SOGGA gives the (0001) facet of rhombohedral NiSnO3 (nickel stannate) in R-3 (d_slab = 9.2 Å) an electron affinity of 4.84 eV.
optPBE-vdW gives the (100) surface of Pb3SSe2 in P21/m (14.8 Å film) an electron affinity of 4.20 eV.
LDA predicts that a two-dimensional structure of rhombohedral CdBr2 (cadmium bromide) in R-3m (3-layer stack) has an electron affinity of 4.01 eV.
GGA-PBEsol gives orthorhombic GaAlNP(110) surface in Pmc21 (d_slab = 12.1 Å) an electron affinity of 4.12 eV.
HISS predicts that neutral antisite Mn on the Cl sublattice (Mn_Cl) in a sheet of CaMnCl6 (supercell of 32 atoms) (remark: doubtful: a label or description may not fit the structure that was computed) has an electron affinity of 6.77 eV.
LDA predicts that the (010) surface of InSb2Se in P-1 (13.9 Å film) has an electron affinity of 4.17 eV.
LDA gives monoclinic ordered In0.5Al0.5S(110) surface in C2/m (d_slab = 15.2 Å) an electron affinity of 4.69 eV.
HSE06 gives the (11-20) surface of Pb3Sn2S2Se3 in R3m (8.4 Å film) (remark: doubtful: the cells may differ in a second way, such as a distortion that only some of them made, so their differences needn't come from the stated change) an electron affinity of 3.23 eV.
HSE06 gives a sheet of Y2GeCl2 an electron affinity of 3.84 eV.
r²SCAN gives the (100) facet of tetragonal MgSeO4 (magnesium selenate) in I-4 (d_slab = 13.5 Å) an electron affinity of 4.64 eV.
PBE0@PBE predicts that rhombohedral K4HgP2(11-20) surface in R-3m (d_slab = 5.6 Å) has an electron affinity of 1.17 eV.
HLE16 gives the (100) surface of Hf2N2Se in Immm (7.1 Å film) an electron affinity of 3.58 eV.
r²SCAN gives Cl substituting for S (Cl_S) in a sheet of SrS2O6 (strontium dithionate) (dopant: Cl, 7.14%) an electron affinity of 4.68 eV.
rVV10 gives a sheet of Hf5S8Se2 in C2/m (1 layer) an electron affinity of 5.16 eV.
HSE12s predicts that the (001) facet of orthorhombic MgB4 (magnesium tetraboride) in Pnma (d_slab = 7.4 Å) has an electron affinity of 3.52 eV.
MS-PBEl predicts that tetragonal Ag2CdSiTe4(100) surface in I-42m (d_slab = 12.5 Å) has an electron affinity of 4.30 eV.
vdW-DF3-opt1 gives alpha-lithium oxide(110) surface (d_slab = 14.6 Å) an electron affinity of 1.65 eV.
r²SCAN predicts that trigonal ordered Sc0.5In0.5N(11-20) surface in P3m1 (d_slab = 3.6 Å) has an electron affinity of 2.99 eV.
HISS+SOC predicts that a sheet of ZrGeSeTe3 in Cmc21 (2 layers) has an electron affinity of 3.77 eV.
SCAN+rVV10 predicts that the (100) surface of NaLiZnO2 in C2/m (10.5 Å film) has an electron affinity of 1.93 eV.
GGA-PBEsol predicts that tetragonal Zn2SnGeAs4(100) surface in I-4 (d_slab = 14.4 Å) has an electron affinity of 4.57 eV.
LDA predicts that orthorhombic Sr2CdAs2(100) surface in Cmc21 (d_slab = 6.6 Å) has an electron affinity of 3.35 eV.
r²SCAN gives the (11-20) surface of NiCuF6 in R-3 (7.3 Å film) (remark: doubtful) an electron affinity of 8.74 eV.
rev-vdW-DF2 gives a two-dimensional structure of triclinic SiAsS in P-1 (thickness 1 layer) an electron affinity of 3.93 eV.